First-principles data

Si(110) covered with hydrogen except at the reacting site, band of the rock of SiH3 bonded to Si (mixed with the motion of the slab's own bonds; 2 modes per cell) at the reacting site after the step SiH3Cl(g) → SiH3* + Cl* (at two bonded surface atoms (bare Si and bare Si)), supercell cross-section 1.3 nm² by r2SCAN+rVV10 (remark: the product may have lower forms) => harmonic frequency ω of the band's lowest-frequency mode 522 cm^-1, ω_harm (highest mode of the band) 540 cm^-1
β-Si3N4(0001) with 6.0 NH2 and 6.0 NH per nm², band of the symmetric N-H stretch of weakly hydrogen-bonded NH2 bonded to Si (4 modes per cell) at the reacting site before the step N-MoF5* + N2H4 → N-MoF4(NHNH2)* + HF (earlier: MoF6 binds at N-H and loses F as HF; one surface proton had also moved), 1.5 nm² cell by r2SCAN+rVV10 (remark: such values missed their lab check in r2SCAN+rVV10) => harmonic frequency ω of the band's lowest-frequency mode 3472 cm^-1, ω_harm (highest mode of the band) 3538 cm^-1, ν̃_harm (E ⊥ surface) 3496 cm^-1, harmonic wavenumber for an electric field parallel to the surface 3522 cm^-1